Computed values

HSE06 ΔSCF on r²SCAN+rVV10 geometries run on clean a-Al2O3 slab, surface Al atom (bonded to 3 O, and to C of the adsorbate; level with the adsorbate-free surface's top heavy atom) beside reacted SiMe3(NMe2) (split into C4H12NSi (on Al and O) and CH3 (on Al)), θ = 0.90 nm⁻² (remark: its lab check passed, but had no case like this; one small patch, and a learned potential made the glass; its calibration, in a metal, may not carry over; other products may be lower) finished: E_B(Al 2p3/2) (adsorbate-free surface E_vac = 0, calibrated to one experimental line) = 78.91 eV